Computed values

| formula | space group | system | theory | result |
|---|---|---|---|---|
| Cs2Au2Br5Cl | Fmm2 | +3% biaxial strain in the (001) plane | GGA-PBE | longest distance from Cs to its first shell of neighbours 4.183 Å; strain normal to the (001) plane -1.529 % |
| CsO | Immm | at 2 GPa | GGA-PBE | longest distance from Cs to its first shell of neighbours 3.076 Å; change in volume -7.693 % |